DFT results

[r2SCAN+rVV10] Hf2TiPd2Ni2Sb4 in P1, cobalt atom occupying a nickel lattice site (site 1 of 2), 1 in 6: density of states within about 0.4 eV of the Fermi level = 0.358 states/eV per atom
[SOGGA] Y7Ni2TeSe in Imm2: density of states within about 0.4 eV of the Fermi level = 0.934 states/eV per atom
[r²SCAN] TiCoNiAl5 in I4mm: density of states within about 0.4 eV of the Fermi level = 0.394 states/eV per atom, energy of mixing from TiNi2Al5 and TiCo2Al5 in the I4/mmm structure = 2.467 meV/atom
[LDA] Y3Ru2Au in P4/mmm, lithium atom occupying a gold lattice site, 1 in 4: density of states within about 0.4 eV of the Fermi level = 0.547 states/eV per atom
[HSE] L12 Pt3Ag, iron atom occupying a silver lattice site, 1 in 8: density of states within about 0.4 eV of the Fermi level = 0.600 states/eV per atom, spin polarisation near the Fermi level = -0.57 %, net spin moment of the cell = 8.823 μB, largest spin moment on one atom = 3.873 μB
[GGA-PBEsol] Cu3In7 in Im-3m, neutral copper vacancy, 40-atom cell: density of states within about 0.4 eV of the Fermi level = 0.391 states/eV per atom
[optB86b-vdW] Ru2NiAgAl6 in Amm2, neutral Ru vacancy (next to 1 Ag, 9 Al and 4 Ru), 30-atom cell: density of states within about 0.4 eV of the Fermi level = 0.267 states/eV per atom
[GGA-PBEsol] B19 TiPt: density of states within about 0.4 eV of the Fermi level = 1.009 states/eV per atom